{"formula": "(111) face of TiN with NH filling all positions of the missing next nitrogen layer", "case": "Ti atom (in C7H13N2Ti; bonded to 2 N and 5 C, and to N of the surface) of the adsorbed product of the step N-Ti(C5H5)(NMe2)2* + NH3 → N-Ti(C5H5)(NH2)(NMe2)* + HNMe2 (earlier: TiCp(NMe2)3 binds at N-H and loses NMe2 as HNMe2), 1.08 nm⁻² coverage", "xc": "r²SCAN ΔSCF on r²SCAN+rVV10 geometries", "remark": "its lab check passed, but had no case like this; an idealized termination; its calibration, in a metal, may not carry over; the product may have lower forms; less sure for a transition metal in a compound", "EB(Ti 2p3/2) (EF = 0, calibrated to one experimental line) [eV]": 455.79}
{"formula": "amorphous In-Ga oxide (In:Ga = 3:1)", "case": "O atom (bonded to 2 In and 1 Ga; 2.44 Å from the defect) (the higher in coupling of 2 such) at interstitial H (charge -1; as H on metal; nearest metals In at 2.0 Å, In at 2.1 Å, In at 2.1 Å, In at 2.4 Å and In at 4.0 Å)", "xc": "LAK on r²SCAN geometries", "remark": "such values missed their lab check; a learned potential made the glass; usually not the lowest form at this charge", "nuclear quadrupole coupling constant C_Q of ¹⁷O [MHz]": 4.49}